Simulation summary

1. clean Si(100)-p(2×2) asymmetric-dimer surface after addition of 13.5 F/nm², one impact of a neutral 25 eV Ne atom, incident along the normal, on a line that passes 0.72 Å from F 1.0 Å above the top and 1.81 Å from Si 0.2 Å below the top, slab at 0 K, at the moment of the greatest force on the projectile: r²SCAN+rVV10 on r²SCAN geometries (remark: not checked against measurements; one trajectory, not a mean) potential energy (relative to the slab at rest and the projectile far away) 9.40 eV
2. bare monoclinic HfO2(-111), one impact of a neutral 50 eV Ar atom, incident at 75° from the normal, on a line that passes 0.52 Å from O at the top and 1.84 Å from Hf 0.9 Å below the top, slab at 0 K, at the moment of the greatest force on the projectile: RPBE on r²SCAN geometries (remark: not checked against measurements; one trajectory, not a mean) potential energy (relative to the slab at rest and the projectile far away) 14.64 eV
3. amorphous SiO2 slab bearing 1.4 free OH groups per square nanometer, one impact of a neutral 5 eV Cl atom, incident along the normal, aimed at a point 0.1 Å from the highest Si atom, on a line that passes 1.28 Å from O at the top and 1.96 Å from H 0.1 Å above the top, slab at 0 K, at the moment of the greatest force on the projectile: PBEsol on r²SCAN geometries (remark: not checked against measurements; one trajectory, not a mean; a learned potential made the glass) potential energy (relative to the slab at rest and the projectile far away) 2.06 eV